Calculated properties

According to HSE06@PBE, a (110) slab of tetragonal ordered Sr0.5Ca0.5Te [P4/mmm, No. 123] (thickness t = 9.7 Å) has a theoretical minimum vertical band gap of 2.737 eV.

At the optB88-vdW level, monoclinic ZrSnS4 [P2/m, No. 10] shows an atomic volume of 23.3 Å³ per atom.

At the LDA level, tetragonal HfTi2N2O [I4mm, No. 107] shows a lattice parameter along the a axis of 3.048 Å, a unit-cell parameter c of 12.87 Å, a density ρ of 8.839 g cm⁻³, an average nearest-neighbour interatomic distance of 2.078 Å and a minimum nearest-neighbour distance of 1.986 Å.

According to AM05, cubic AuAgIn [F-43m, No. 216] (remark: doubtful) has a N(E) within ~0.4 eV of EF of 0.357 states/eV per atom.

According to TPSS, Ag substituting for Ti in rutile TiO2 [P42/mnm] (1 in 16) has a M_tot per cell of 1 μB and a maximum site-projected spin moment of 0.320 μB.

According to r2SCAN, WGeSi [I4mm] (remark: doubtful: it includes the strain energy of another functional's geometry) has an E_f of -0.07 eV atom⁻¹.

According to r2SCAN, the (11-20) surface of CSi3 [P3m1] (8.4 Å film) has an electron affinity (EA) of 4.52 eV.

According to PBEsol, a (111) film of CaCl2 (about 8 Å thick, with F for the outermost Cl) has a theoretical VBM–CBM gap of 4.74 eV.

At the PBEsol level, orthorhombic YSc2N3 [Pmmm, No. 47] shows a lattice parameter along the a axis of 3.254 Å, a b of 4.616 Å and a unit-cell parameter c of 9.785 Å.

At the PW91 level, monoclinic Cd3HgSeS3 [Pm, No. 6] (remark: doubtful: it includes the strain energy of another functional's geometry) shows an enthalpy of mixing ΔH_mix from the Pm end members Cd3HgSe4 and Cd3HgS4 of 8.803 meV per atom.

At the HSE06@PBE level, trigonal W2Mo2Se7Te [P3m1, No. 156] shows a theoretical widest band gap in the vicinity of the Fermi level of 1.075 eV and a theoretical energy gap between occupied and unoccupied states of 1.075 eV.

At the PBE level, Zr5C2N3 [R-3m] shows a lattice parameter along the a axis of 3.285 Å and a unit-cell parameter c of 40.19 Å.